Calculated properties

PBEsol ΔSCF on r2SCAN+rVV10 geometries gives a surface O atom (bonded to 2 Hf, and to Al of the adsorbate; 0.4 Å below the adsorbate-free surface's top heavy atom) beside reacted AlCl3 (split into AlCl2 (on Hf and O) and Cl (on Hf)) on (001)-oriented monoclinic HfO2 after surface hydroxylation (7.6 × 10¹⁴ OH/cm² in bridging sites) (areal coverage of 0.95 per square nanometer) (remark: its lab check passed, but had no case like this; other products may be lower) an O 1s binding energy (referenced to the vacuum level of the adsorbate-free surface, calibrated to one measured line) of 535.53 eV and a ΔBE(O 1s) vs. the substrate peak of 0.12 eV.
HSE06 ΔSCF on r2SCAN+rVV10 geometries gives a surface O atom (bonded to 2 Al, and to Al of the adsorbate; accepting an H bond from O; 0.1 Å below the adsorbate-free surface's top heavy atom) beside the adsorbed product of the step O-AlMe(OiPr)* + O3 → O-Al(OiPr)(OOOMe)* (earlier: AlMe2(OiPr) monomer binds at O-H and loses Me as CH4) on hydroxylated α-Al2O3(0001) termination with 15.3 μ-OH/nm² (areal coverage of 0.73 per square nanometer) (remark: its lab check passed, but had no case like this; the product may have lower forms) an O 1s binding energy (referenced to the vacuum level of the adsorbate-free surface, calibrated to one measured line) of 533.82 eV and a ΔBE(O 1s) vs. the substrate peak of -0.34 eV.
HSE06 ΔSCF on r2SCAN+rVV10 geometries predicts that a surface O atom (bonded to Si, and to Ta of the adsorbate; level with the adsorbate-free surface's top heavy atom) beside the adsorbed product of the step O-Ta(NMe2)4* + H → O-Ta(NMe2)3* + HNMe2 (earlier: Ta(NMe2)5 binds at O-H and loses NMe2 as HNMe2) on α-cristobalite SiO2(101) surface with 4.9 single silanol groups per nm² (areal coverage of 0.61 per square nanometer) (remark: its lab check passed, but had no case like this; the product may have lower forms) has an O 1s binding energy (referenced to the vacuum level of the adsorbate-free surface, calibrated to one measured line) of 536.67 eV and a ΔBE(O 1s) vs. the substrate peak of -1.28 eV.